DFT results

1. TiNb2C3 (C2/m): PBEsol total magnetic moment per atom 0.00 Bohr magnetons per atom
2. ordered Ga0.75Al0.25N (Pmn21), temperature: 300: r2SCAN largest eigenvalue of κ_lat (r2SCAN, phonon BTE, T = 300 K) 137.04 W/mK, Tr(κL)/3 of the isotopically pure material at room temperature (BTE, r2SCAN functional) 142.73 W/mK, Γ_4ph/Γ_total of heat-carrying phonons at room temperature (r2SCAN, BTE) 3.0 %, κ-weighted median phonon MFP (r2SCAN, BTE, 300 K) 651.3 nm, lattice thermal conductivity κa at room temperature from r2SCAN BTE calculations 132.35 W/mK, component of the lattice thermal conductivity tensor along b at room temperature (DFT-r2SCAN, BTE) 129.87 W/mK
3. (001) γ-N3Nb4 surface: r2SCAN surface energy σ 1.83 J/m2
4. Sr2CdO2Cl2 (C2/m): HSEsol (remark: without LO-TO splitting) highest phonon wavenumber at q = 0 (without LO–TO splitting) 597 cm^-1
5. AlO6Pt2 (Pnnm): r2SCAN shear modulus G 93 GPa, Young's modulus of elasticity 238 GPa
6. Li2SiTe4Zn (I-42m): r2SCAN formation enthalpy -0.61 eV atom⁻¹
7. TiRhSi (Pnma): r2SCAN 300 K resistivity of 8-nm-wide square nanowires calculated with the r²SCAN functional 105.0 μΩ-cm
8. S2Te4Zr3 (P3m1): r²SCAN+rVV10 (remark: without scattering by electrons; metallic, and in good metals electrons carry most of the heat; the lattice part leaves out scattering by electrons, so may be too high) lattice thermal conductivity κL in the c direction at room temperature from the phonon BTE with the r2SCAN functional 0.73 W/mK
9. Ta2Co (I4/mcm): r2SCAN signed spin polarisation of the current (majority +, minority −) 0.00 %, lowest Drude plasma frequency in any crystal direction 3.54 eV, largest principal plasma frequency 3.63 eV, resistivity–mean free path product 12.6 10⁻¹⁶ Ω m², ρλ along the best axis 12.5 10⁻¹⁶ Ω m², ρλ along the worst axis 12.7 10⁻¹⁶ Ω m²
10. Al4O8Ti (C2/m): HSE06 theoretical band gap 4.26 eV
11. Ba3Sc(CO3)F7 (Pnma), no spin: HSE06+D3 theoretical minimum vertical gap between the valence and conduction bands 7.21 eV, theoretical density 4.77 g/cc
12. BaAg2F4 (I41/a): r2SCAN formation enthalpy -2.41 eV atom⁻¹
13. CuF4Sr (I4/mcm): Boltzmann equation in r²SCAN+U relative contribution of phonon coherences to the lattice thermal conductivity at room temperature (BTE, r2SCAN+U) 10.60 %, average phonon linewidth-to-frequency ratio at room temperature from the Boltzmann transport equation with r2SCAN+U 4.02 %
14. BaTi2O5 (barium dititanate) (C2): r2SCAN lattice thermal conductivity κa at room temperature from r2SCAN BTE calculations 2.68 W/mK, component of the lattice thermal conductivity tensor along b at room temperature (DFT-r2SCAN, BTE) 2.93 W/mK, lattice thermal conductivity κL in the c direction at room temperature from the phonon BTE with the r2SCAN functional 2.44 W/mK, κ-weighted median phonon MFP (r2SCAN, BTE, 300 K) 27.5 nm, Tr(κL)/3 of the isotopically pure material at room temperature (BTE, r2SCAN functional) 2.66 W/mK, Γ_4ph/Γ_total of heat-carrying phonons at room temperature (r2SCAN, BTE) 10.5 % [observed: thermal conductivity 0.0302 W/(cm K) (328.3 K)]
15. BaSn2Bi (P4/mmm): r²SCAN+rVV10 shear modulus G 22 GPa, Young's modulus of elasticity 57 GPa
16. NbW3 (Fm-3m): r2SCAN formation enthalpy -0.06 eV atom⁻¹